DFT results

Q: What does r²SCAN+rVV10 with HSE06 band edges give for the tellurium self-interstitial (Te(i)) in orthorhombic Hg2BeTe3 (space group Cmc2_1)?
A: The number of singly occupied orbitals in the +2 charge state is 0.00, the number of singly occupied orbitals in the +1 charge state is 1 and the number of singly occupied orbitals in the 0 charge state is 0.00.